{"compound": "alpha-molybdenum(IV) telluride", "system": "2D sheet, 2 layers", "method": "rev-vdW-DF2", "average distance from each atom to its closest neighbor [Å]": 2.728, "distance between the outermost atomic planes [Å]": 10.71, "mean spacing of neighbouring layers [Å]": 7.090}
{"compound": "SnCa2Ge (010)", "space_group": "Amm2", "system": "9.4 Å film", "method": "PBE", "average distance from each atom to its closest neighbor [Å]": 2.922, "height difference between the highest and lowest nuclei in the film [Å]": 7.318, "minimum distance between any two atoms [Å]": 2.696}
{"compound": "Cd5Se4Te (100)", "space_group": "I-4m2", "system": "4.5 Å film", "method": "PBE", "average distance from each atom to its closest neighbor [Å]": 2.626, "height difference between the highest and lowest nuclei in the film [Å]": 3.242, "minimum distance between any two atoms [Å]": 2.601}
{"compound": "FeNi (001)", "space_group": "Pmma", "system": "12.9 Å film", "method": "r2SCAN", "average distance from each atom to its closest neighbor [Å]": 2.445, "height difference between the highest and lowest nuclei in the film [Å]": 11.18, "minimum distance between any two atoms [Å]": 2.410}